NaIrPb2O6 (R3, rhombohedral), neutral interstitial H (H_i), 40-atom cell by HSE06 hybrid DFT → density of states N(E) averaged over approximately E_F ± 0.4 eV 0.276 states/eV per atom
Ag2Cu3 (P42/m, tetragonal), Mn at the Cu position (Mn_Cu) (next to 6 Ag and 6 Cu), 1 in 18 by DFT (PBEsol) → density of states N(E) averaged over approximately E_F ± 0.4 eV 0.314 states/eV per atom, DOS spin polarization near E_F -9.06 %, total spin moment per cell 3.977 μB, maximum local spin moment 3.844 μB
TiW7 (Im-3m, cubic) by HSE06 hybrid DFT → density of states N(E) averaged over approximately E_F ± 0.4 eV 0.359 states/eV per atom
BaScO3 (Pm-3m, cubic), Sn at the Sc position (Sn_Sc), 1 in 8 by r2SCAN meta-GGA → density of states N(E) averaged over approximately E_F ± 0.4 eV 0.919 states/eV per atom
La2Ni4GeSb3 (P-4m2), Si substituting for Sb (4-fold site), 1 in 12 by DFT-LDA → density of states N(E) averaged over approximately E_F ± 0.4 eV 0.537 states/eV per atom
Hf2GaBi3 (P-4m2, tetragonal), neutral interstitial O (O_i), 24-atom cell by BLYP → density of states N(E) averaged over approximately E_F ± 0.4 eV 0.462 states/eV per atom
Y2PtGa8 (P4/mmm, tetragonal), neutral missing Pt atom (v_Pt), 44-atom cell by r2SCAN meta-GGA → density of states N(E) averaged over approximately E_F ± 0.4 eV 0.341 states/eV per atom
Co2NiCu5 (Pmm2, orthorhombic) by mTASK → density of states N(E) averaged over approximately E_F ± 0.4 eV 0.578 states/eV per atom, DOS spin polarization near E_F -53.00 %, maximum local spin moment 2.027 μB